Calculated properties

Task: estimate the HSE06 hybrid DFT result for La2Rh2AsPO2 (No. 99).
Answer: calculated band gap 0.00 eV

Q: What does r2SCAN meta-GGA give for PdPtGa (No. 62)?
A: The calculated band gap is 0.00 eV.